First-principles data

ωB97X-D3(BJ) predicts that an intermediate of the gas-phase ligand exchange Ni(Me-amd)2 + AlH3 → NiH(Me-amd) + AlH2(Me-amd) (singlet, with both the old and the new bonds; Me-amd: N,N'-dimethylacetamidinate) (remark: spin-contaminated) has a Ni-N distance (bond that the reaction breaks) of 1.90 Å, a Ni-N Mayer bond order (bond that the reaction breaks) of 0.60, a Al-H distance (bond that the reaction breaks) of 1.75 Å, a Al-H Mayer bond order (bond that the reaction breaks) of 0.46, a Ni-H distance (bond that the reaction forms) of 1.54 Å and a Ni-H Mayer bond order (bond that the reaction forms) of 0.55.